r2SCAN+rVV10 with dielectric-dependent hybrid r2SCAN band edges gives ZnSiAs2(100)/cubic ZnS(100), fit 2 (remark: not checked against measurements) a valence band offset Ev(film) − Ev(substrate) of 1.44 eV and a conduction band offset Ec(film) − Ec(substrate) of -0.74 eV.
r2SCAN+rVV10 with HSE06 band edges predicts that Mg2Sn(111)/InGaAs2(100) [zincblende (110)] has a valence band offset Ev(film) − Ev(substrate) of 0.62 eV and a conduction band offset Ec(film) − Ec(substrate) of 0.10 eV.
r2SCAN with HSE06 band edges predicts that ZrZn in contact with 6H-SiC(000-1) (remark: this method failed its lab check) has a Schottky barrier height for electrons of 1.11 eV and a Schottky barrier height for holes of 1.80 eV.
r2SCAN+rVV10 with HSE06 band edges predicts that the Tl(0001)/LiNbO3(11−20) (lithium niobate structure) interface has a Schottky barrier height for electrons of 0.63 eV.
r2SCAN+rVV10 gives Fd-3m La2Hf2O7(110) on Fm-3m Ir(110) (remark: an idealized interface; this method failed its lab check) a high-frequency (clamped-ion) inverse interface capacitance of 3.5 m²/F and an extra SiO₂-equivalent thickness with electronic screening only of 1.2 Å.
r2SCAN+rVV10 predicts that rhombohedral InSe(0001) deposited on Te(10-10) has an ideal work of separation (W_sep) of 0.23 J/m^2, a smallest cross-interface atomic separation of 3.50 Å and an interfacial dipole of 0.03 eV.
r2SCAN with HSE06 band edges predicts that a largely disordered PbRu/ZrO2 gate stack, with 2 O/nm² at the interface (remark: a learned potential made the glass; doubtful) has a Schottky barrier height for holes of 3.303 eV.
r2SCAN with hybrid band edges gives a Sc0.6Ti0.4O1.7 gate dielectric on Si (remark: a learned potential made the glass; this method failed its lab check) a CBO (insulator relative to the semiconductor) of 0.532 eV and a VBO (hole barrier) of 3.584 eV.
r2SCAN+rVV10 predicts that YBO3(100) deposited on CrSi2(10-10) has a smallest cross-interface atomic separation of 2.00 Å.
r2SCAN with HSE06 band edges gives RuO2 in contact with c-BN(001) (remark: this method failed its lab check) a Schottky barrier height for electrons of 3.87 eV and a Schottky barrier height for holes of 1.91 eV.
r2SCAN with HSE06 band edges gives MoSi2 on Si(111), with segregated N (remark: this method failed its lab check) a Schottky barrier height for electrons of 0.68 eV and a Schottky barrier height for holes of 0.43 eV.
r2SCAN+rVV10 gives Ni(001) on LiTaO3(11−20) (lithium niobate structure) an interfacial distance of 1.57 Å.
r2SCAN+rVV10 with HSE06 band edges gives the La(111)/La2O3(0001) (A-type sesquioxide structure) interface a Schottky barrier height for electrons of 0.86 eV.
HSE06 + spin-orbit coupling predicts that the GaAs/In0.0625Al0.3125Ga0.625As heterojunction on a (001) GaAs substrate has a conduction band offset Ec(second layer) − Ec(first layer) of 0.188 eV, a valence band offset Ev(first layer) − Ev(second layer) of 0.154 eV, a calculated Eg(first layer) of 1.304 eV and a calculated Eg(second layer) of 1.645 eV.
r2SCAN with HSE06 band edges predicts that Ru2P on Ge(111) (remark: this method failed its lab check) has a Schottky barrier height for electrons of 0.57 eV and a Schottky barrier height for holes of 0.09 eV.
r2SCAN+rVV10 predicts that tetragonal HfO2(100) deposited on NaO(10-10) has an ideal work of separation (W_sep) of 2.06 J/m^2, a smallest cross-interface atomic separation of 2.07 Å and an interfacial dipole of 1.84 eV.
r2SCAN with HSE06 band edges predicts that MoRh3 on diamond(001) (remark: this method failed its lab check) has a Schottky barrier height for electrons of 4.28 eV and a Schottky barrier height for holes of 1.02 eV.
r2SCAN+rVV10 gives the K(110)/GaN(10−10) (wurtzite structure) interface an interfacial distance of 2.05 Å.
r2SCAN+rVV10 predicts that Lu2O3(110) deposited on Fe(110) (remark: this method missed its lab check) has an out-of-plane static dielectric constant of the film material (bulk value) of 11.8 and a bulk ε∞,zz of the film material (z along the film normal) of 3.94.
r2SCAN+rVV10 predicts that VN(100) deposited on InGaO3(11-20) (remark: this method failed a lab check: work of separation) has an ideal work of separation (W_sep) of 1.63 J/m^2.
r2SCAN+rVV10 predicts that Y2BiO2(101) deposited on Cs2ZrCl6(100) (remark: this method failed a lab check: work of separation) has an ideal work of separation (W_sep) of 0.36 J/m^2.
r2SCAN+rVV10 gives BaTiF6(11-20) deposited on Ge2Sb2Te5(0001) an ideal work of separation (W_sep) of 0.19 J/m^2, a smallest cross-interface atomic separation of 3.07 Å and an interfacial dipole of 0.08 eV.
r2SCAN+rVV10 with HSE06 band edges predicts that F-43m InAs(110) on R-3m CuAlO2(01-12) has a valence band offset Ev(film) − Ev(substrate) of 1.12 eV and a conduction band offset Ec(film) − Ec(substrate) of -2.09 eV.
r2SCAN+rVV10 gives Ag2SO4(001) deposited on LaOBr(001) an ideal work of separation (W_sep) of 0.44 J/m^2, a smallest cross-interface atomic separation of 2.65 Å and an interfacial dipole of 0.23 eV.